Computed values

## NiSi2 (nickel disilicide) (space group Fm-3m, cubic), suspended (100)-oriented film, 1.26 nm in thickness,, thickness 9 atomic layers, two Si-terminated surfaces, T = 300 K, I ∥ [011]
PBEsol on rescaled r²SCAN geometries results
remark: not checked against measurements
width-normalized ballistic conductance: 12.2 G₀/nm
Sharvin conductance per unit area: 0.752 ×10¹⁵ S/m²
ballistic conductance per unit area normalised by its bulk value: 1.29
σ/σ_bulk (same constant τ): 1.36

## Rh (metallic rhodium) (space group Fm-3m, cubic), suspended (111)-oriented film, 1.1 nm in thickness,, 5 atomic layers thick, top surface covered by an ordered fluorine overlayer at 8 atoms nm⁻², T = 300 K, current ∥ [10-1]
RPBE on rescaled r²SCAN geometries results
remark: not checked against measurements
width-normalized ballistic conductance: 21.0 G₀/nm
Sharvin conductance per unit area: 1.46 ×10¹⁵ S/m²
ballistic conductance per unit area normalised by its bulk value: 0.647
σ/σ_bulk (same constant τ): 0.457

## NiAl (space group Pm-3m), free-standing 3.04 nm thick (110) film, 15 atomic layers, with 8.6 N atoms/nm² adsorbed in an ordered layer on the top face, 300 K, current along [1-10]
r2SCAN meta-GGA results
remark: not checked against measurements; the adsorbed layer is unstable against desorbing as molecules
G_ball/W (ΔE_F = -0.2 eV): 23.4 G₀/nm
G_ball/W (ΔE_F = -0.1 eV): 24.1 G₀/nm
G_ball/W (ΔE_F = +0.1 eV): 24.6 G₀/nm
G_ball/W (ΔE_F = +0.2 eV): 24.5 G₀/nm

## Al3Sc (scandium trialuminide) (space group Pm-3m, cubic), suspended (111)-oriented film, 2.36 nm in thickness,, 10 monolayers, 300 K, transport along [10-1]
RPBE on rescaled r²SCAN geometries results
remark: not checked against measurements
width-normalized ballistic conductance: 12.2 G₀/nm
Sharvin conductance per unit area: 0.397 ×10¹⁵ S/m²
ballistic conductance per unit area normalised by its bulk value: 0.707
σ/σ_bulk (same constant τ): 0.446

## TaAs (space group I41md), free-standing 0.67 nm thick (112) film, 6 atomic layers, unlike faces with the top one Ta-terminated, 300 K, current along [11-1]
r2SCAN meta-GGA results
remark: not checked against measurements; magnetic here, unlike the bulk, perhaps spuriously; functionals differ widely on its moments; very sensitive to the Fermi level
width-normalized ballistic conductance: 1.08 G₀/nm
Sharvin conductance per unit area: 0.124 ×10¹⁵ S/m²
ballistic conductance per unit area normalised by its bulk value: 5.06
σ/σ_bulk (same constant τ): 2.03
relative contribution of the majority spin channel to the total ballistic conductance: 47 %

## W (wolfram) (space group Im-3m, cubic), suspended (110)-oriented film, 1.79 nm in thickness,, 8 monolayers, 300 K, transport along [001]
PBEsol on rescaled r²SCAN geometries results
remark: not checked against measurements
width-normalized ballistic conductance: 26.0 G₀/nm
Sharvin conductance per unit area: 1.13 ×10¹⁵ S/m²
ballistic conductance per unit area normalised by its bulk value: 1.14
σ/σ_bulk (same constant τ): 0.986

## Ta (elemental tantalum) (space group Im-3m, cubic), suspended (110)-oriented film, 0.47 nm in thickness,, 2 monolayers, 300 K, transport along [1-1-1]
RPBE on rescaled r²SCAN geometries results
remark: not checked against measurements
G_ball/W (ΔE_F = -0.2 eV): 10.1 G₀/nm
G_ball/W (ΔE_F = -0.1 eV): 10.5 G₀/nm
G_ball/W (ΔE_F = +0.1 eV): 9.89 G₀/nm
G_ball/W (ΔE_F = +0.2 eV): 9.35 G₀/nm

## TiN (titanium(III) nitride) (space group Fm-3m, cubic), suspended (100)-oriented film, 0.64 nm in thickness,, 3 atomic layers thick, top surface covered by an ordered chlorine overlayer at 5.6 atoms nm⁻², T = 300 K, current ∥ [011]
PBEsol on rescaled r²SCAN geometries results
remark: not checked against measurements
G_ball/W (ΔE_F = -0.2 eV): 7.18 G₀/nm
G_ball/W (ΔE_F = -0.1 eV): 7.23 G₀/nm
G_ball/W (ΔE_F = +0.1 eV): 7.60 G₀/nm
G_ball/W (ΔE_F = +0.2 eV): 8.49 G₀/nm

## CoSi2 (cobalt disilicide) (space group Fm-3m, cubic), suspended (100)-oriented film, 0.71 nm in thickness,, 5 atomic planes, Si termination on each side, ordered N adsorption on the top surface at 7.1 atoms nm⁻², [001] transport at 300 K
RPBE on rescaled r²SCAN geometries results
remark: not checked against measurements
width-normalized ballistic conductance: 5.45 G₀/nm
Sharvin conductance per unit area: 0.588 ×10¹⁵ S/m²
ballistic conductance per unit area normalised by its bulk value: 0.747
σ/σ_bulk (same constant τ): 0.511
ballistic conductance ratio G/G_clean (same crystallographic direction): 0.791

## TiSi2 (titanium disilicide) (space group Cmcm, orthorhombic), suspended (110)-oriented film, 0.46 nm in thickness,, atomic layers: 8, termination: Si on both faces, as-cut spacing to next Si layer: 0.40 Å, temperature: 300 K, transport direction: [1-10]
RPBE on rescaled r²SCAN geometries results
remark: not checked against measurements
width-normalized ballistic conductance: 3.69 G₀/nm
Sharvin conductance per unit area: 0.622 ×10¹⁵ S/m²
ballistic conductance per unit area normalised by its bulk value: 2.62
σ/σ_bulk (same constant τ): 2.53

## PtSi (space group Pnma), free-standing 1.19 nm thick (001) film, 16 atomic layers, both faces Si-terminated and cut 0.66 Å above the next Pt layer, 300 K, current along [100]
PBEsol + non-self-consistent spin-orbit coupling on rescaled r²SCAN geometries results
remark: not checked against measurements
width-normalized ballistic conductance: 4.23 G₀/nm
Sharvin conductance per unit area: 0.277 ×10¹⁵ S/m²
ballistic conductance per unit area normalised by its bulk value: 0.614
σ/σ_bulk (same constant τ): 0.421

## Os (osmium) (space group P6_3/mmc, hexagonal), suspended (10-10)-oriented film, 0.71 nm in thickness,, 6 atomic layers, both surfaces Os-terminated and cleaved 0.79 Å above the next layer, T = 300 K, transport along [0001]
RPBE on rescaled r²SCAN geometries results
remark: not checked against measurements; functionals differ widely on its moments
width-normalized ballistic conductance: 13.1 G₀/nm
Sharvin conductance per unit area: 1.41 ×10¹⁵ S/m²
ballistic conductance per unit area normalised by its bulk value: 0.997
σ/σ_bulk (same constant τ): 0.480

## MoP (space group P-6m2), free-standing 1.75 nm thick (0001) film, 11 atomic layers, both faces Mo-terminated, 300 K, current along [1-100]
r2SCAN meta-GGA results
remark: not checked against measurements
width-normalized ballistic conductance: 12.7 G₀/nm
Sharvin conductance per unit area: 0.564 ×10¹⁵ S/m²
ballistic conductance per unit area normalised by its bulk value: 0.950
σ/σ_bulk (same constant τ): 0.601

## NiSi (space group Pnma), free-standing 1.84 nm thick (010) film, 11 atomic layers, with 3.5 H atoms/nm² adsorbed in an ordered layer on the top face, 300 K, current along [100]
PBEsol on rescaled r²SCAN geometries results
remark: not checked against measurements
width-normalized ballistic conductance: 12.0 G₀/nm
Sharvin conductance per unit area: 0.506 ×10¹⁵ S/m²
ballistic conductance per unit area normalised by its bulk value: 0.773
σ/σ_bulk (same constant τ): 0.572
ballistic conductance ratio G/G_clean (same crystallographic direction): 0.823

## Mo (molybdenum) (space group Im-3m, cubic), suspended (100)-oriented film, 2.37 nm in thickness,, 15 monolayers, 300 K, transport along [011]
PBEsol on rescaled r²SCAN geometries results
remark: not checked against measurements
G_ball/W (ΔE_F = -0.2 eV): 25.3 G₀/nm
G_ball/W (ΔE_F = -0.1 eV): 24.8 G₀/nm
G_ball/W (ΔE_F = +0.1 eV): 26.1 G₀/nm
G_ball/W (ΔE_F = +0.2 eV): 28.5 G₀/nm

## RuAl (space group Pm-3m), free-standing 0.45 nm thick (100) film, 3 atomic layers, both faces Al-terminated, 300 K, current along [010]
PBEsol on rescaled r²SCAN geometries results
remark: not checked against measurements
width-normalized ballistic conductance: 3.89 G₀/nm
Sharvin conductance per unit area: 0.674 ×10¹⁵ S/m²
ballistic conductance per unit area normalised by its bulk value: 0.527
σ/σ_bulk (same constant τ): 0.348
relative contribution of the majority spin channel to the total ballistic conductance: 65 %

## Au (gold) (space group Fm-3m, cubic), suspended (111)-oriented film, 0.71 nm in thickness,, 3 monolayers, 300 K, transport along [1-21]
RPBE on rescaled r²SCAN geometries results
remark: not checked against measurements
G_ball/W (ΔE_F = -0.2 eV): 7.51 G₀/nm
G_ball/W (ΔE_F = -0.1 eV): 7.96 G₀/nm
G_ball/W (ΔE_F = +0.1 eV): 8.26 G₀/nm
G_ball/W (ΔE_F = +0.2 eV): 8.04 G₀/nm

## IrAl (space group Pm-3m, cubic), suspended (110)-oriented film, 0.64 nm in thickness,, 3 atomic layers thick, top surface covered by an ordered nitrogen overlayer at 7.9 atoms nm⁻², T = 300 K, current ∥ [001]
PBEsol on rescaled r²SCAN geometries results
remark: not checked against measurements
G_ball/W (ΔE_F = -0.2 eV): 9.41 G₀/nm
G_ball/W (ΔE_F = -0.1 eV): 7.84 G₀/nm
G_ball/W (ΔE_F = +0.1 eV): 7.46 G₀/nm
G_ball/W (ΔE_F = +0.2 eV): 6.78 G₀/nm

## Cu (copper) (space group Fm-3m, cubic), suspended (110)-oriented film, 1.14 nm in thickness,, 9 monolayers, 300 K, transport along [1-10]
PBEsol on rescaled r²SCAN geometries results
remark: not checked against measurements
G_ball/W (ΔE_F = -0.2 eV): 17.2 G₀/nm
G_ball/W (ΔE_F = -0.1 eV): 17.6 G₀/nm
G_ball/W (ΔE_F = +0.1 eV): 17.1 G₀/nm
G_ball/W (ΔE_F = +0.2 eV): 17.3 G₀/nm

## WC (tungsten monocarbide) (space group P-6m2, hexagonal), suspended (0001)-oriented film, 1.28 nm in thickness,, thickness 9 atomic layers, two W-terminated surfaces, T = 300 K, I ∥ [1-100]
r2SCAN meta-GGA results
remark: not checked against measurements
G_ball/W (ΔE_F = -0.2 eV): 7.33 G₀/nm
G_ball/W (ΔE_F = -0.1 eV): 7.05 G₀/nm
G_ball/W (ΔE_F = +0.1 eV): 5.79 G₀/nm
G_ball/W (ΔE_F = +0.2 eV): 5.29 G₀/nm

## NbAs (niobium monoarsenide) (space group I4_1md, tetragonal), suspended (112)-oriented film, 1.13 nm in thickness,, thickness: 10 atomic layers, surfaces: nonequivalent, top termination: Nb, temperature: 300 K, current direction: [1-10]
PBEsol on rescaled r²SCAN geometries results
remark: not checked against measurements; functionals differ widely on its moments
width-normalized ballistic conductance: 3.56 G₀/nm
Sharvin conductance per unit area: 0.245 ×10¹⁵ S/m²
ballistic conductance per unit area normalised by its bulk value: 3.99
σ/σ_bulk (same constant τ): 1.52
relative contribution of the majority spin channel to the total ballistic conductance: 44 %

## MoSi2 (moly disilicide) (space group I4/mmm, tetragonal), suspended (110)-oriented film, 1.13 nm in thickness,, 5 monolayers, 300 K, transport along [1-10]
PBEsol on rescaled r²SCAN geometries results
remark: not checked against measurements
width-normalized ballistic conductance: 5.93 G₀/nm
Sharvin conductance per unit area: 0.407 ×10¹⁵ S/m²
ballistic conductance per unit area normalised by its bulk value: 3.34
σ/σ_bulk (same constant τ): 2.42

## Co (space group P63/mmc), free-standing 0.79 nm thick (0001) film, 4 atomic layers, 300 K, current along [1-100]
r²SCAN on rescaled PBEsol geometries results
remark: not checked against measurements; a lower magnetic state may have been missed
width-normalized ballistic conductance: 10.3 G₀/nm
Sharvin conductance per unit area: 1.00 ×10¹⁵ S/m²
ballistic conductance per unit area normalised by its bulk value: 0.973
σ/σ_bulk (same constant τ): 1.17
relative contribution of the majority spin channel to the total ballistic conductance: 54 %

## TiSi (titanium monosilicide) (space group Pnma, orthorhombic), suspended (001)-oriented film, 0.75 nm in thickness,, 12 atomic layers thick, each surface Si/Ti-terminated and cut 1.13 Å above the underlying Si/Ti layer, T = 300 K, current in the [100] direction
RPBE on rescaled r²SCAN geometries results
remark: not checked against measurements; very sensitive to the Fermi level
G_ball/W (ΔE_F = -0.2 eV): 2.81 G₀/nm
G_ball/W (ΔE_F = -0.1 eV): 3.48 G₀/nm
G_ball/W (ΔE_F = +0.1 eV): 1.96 G₀/nm
G_ball/W (ΔE_F = +0.2 eV): 2.79 G₀/nm

## WSi2 (tungsten silicide) (space group I4/mmm, tetragonal), suspended (110)-oriented film, 0.68 nm in thickness,, 3 atomic layers thick, top surface covered by an ordered oxygen overlayer at 5.6 atoms nm⁻², T = 300 K, current ∥ [1-10]
PBEsol on rescaled r²SCAN geometries results
remark: not checked against measurements
width-normalized ballistic conductance: 6.24 G₀/nm
Sharvin conductance per unit area: 0.710 ×10¹⁵ S/m²
ballistic conductance per unit area normalised by its bulk value: 5.17
σ/σ_bulk (same constant τ): 2.53
ballistic conductance ratio G/G_clean (same crystallographic direction): 0.851

## Ru (elemental ruthenium) (space group P6_3/mmc, hexagonal), suspended (0001)-oriented film, 1.07 nm in thickness,, 5 atomic layers thick, top surface covered by an ordered oxygen overlayer at 7.9 atoms nm⁻², T = 300 K, current ∥ [11-20]
r2SCAN meta-GGA results
remark: not checked against measurements
G_ball/W (ΔE_F = -0.2 eV): 16.6 G₀/nm
G_ball/W (ΔE_F = -0.1 eV): 16.2 G₀/nm
G_ball/W (ΔE_F = +0.1 eV): 18.6 G₀/nm
G_ball/W (ΔE_F = +0.2 eV): 19.1 G₀/nm

## RhAl (rhodium aluminide) (space group Pm-3m, cubic), suspended (111)-oriented film, 3.01 nm in thickness,, thickness 35 atomic layers, two Al-terminated surfaces, T = 300 K, I ∥ [1-21]
RPBE on rescaled r²SCAN geometries results
remark: not checked against measurements
width-normalized ballistic conductance: 14.7 G₀/nm
Sharvin conductance per unit area: 0.374 ×10¹⁵ S/m²
ballistic conductance per unit area normalised by its bulk value: 0.861
σ/σ_bulk (same constant τ): 0.675

## Al (aluminium) (space group Fm-3m, cubic), suspended (111)-oriented film, 0.46 nm in thickness,, 2 monolayers, 300 K, transport along [10-1]
RPBE on rescaled r²SCAN geometries results
remark: not checked against measurements
width-normalized ballistic conductance: 10.7 G₀/nm
Sharvin conductance per unit area: 1.77 ×10¹⁵ S/m²
ballistic conductance per unit area normalised by its bulk value: 1.23
σ/σ_bulk (same constant τ): 1.09

## Pt (platinum) (space group Fm-3m, cubic), suspended (110)-oriented film, 1.11 nm in thickness,, 8 monolayers, 300 K, transport along [1-10]
PBEsol + non-self-consistent spin-orbit coupling results
remark: not checked against measurements
width-normalized ballistic conductance: 19.8 G₀/nm
Sharvin conductance per unit area: 1.39 ×10¹⁵ S/m²
ballistic conductance per unit area normalised by its bulk value: 0.787
σ/σ_bulk (same constant τ): 0.594

## CoAl (cobalt monoaluminide) (space group Pm-3m, cubic), suspended (110)-oriented film, 1.2 nm in thickness,, 6 atomic layers thick, top surface covered by an ordered fluorine overlayer at 8.9 atoms nm⁻², T = 300 K, current ∥ [1-10]
RPBE on rescaled PBEsol geometries results
remark: not checked against measurements
width-normalized ballistic conductance: 5.26 G₀/nm
Sharvin conductance per unit area: 0.335 ×10¹⁵ S/m²
ballistic conductance per unit area normalised by its bulk value: 0.799
σ/σ_bulk (same constant τ): 0.475
ballistic conductance ratio G/G_clean (same crystallographic direction): 0.815

## Ru2Si (space group Pnma), free-standing 0.99 nm thick (001) film, 16 atomic layers, both faces Si-terminated and cut 0.24 Å above the next Ru layer, 300 K, current along [010]
PBEsol + non-self-consistent spin-orbit coupling on rescaled r²SCAN geometries results
remark: not checked against measurements
width-normalized ballistic conductance: 8.94 G₀/nm
Sharvin conductance per unit area: 0.705 ×10¹⁵ S/m²
ballistic conductance per unit area normalised by its bulk value: 0.968
σ/σ_bulk (same constant τ): 0.824

## Ir (iridium) (space group Fm-3m, cubic), suspended (111)-oriented film, 0.22 nm in thickness,, thickness 1 ML, temperature 300 K, current direction [10-1]
RPBE on rescaled r²SCAN geometries results
remark: not checked against measurements; the relaxation wasn't fully converged
G_ball/W (ΔE_F = -0.2 eV): 9.99 G₀/nm
G_ball/W (ΔE_F = -0.1 eV): 9.93 G₀/nm
G_ball/W (ΔE_F = +0.1 eV): 9.22 G₀/nm
G_ball/W (ΔE_F = +0.2 eV): 8.74 G₀/nm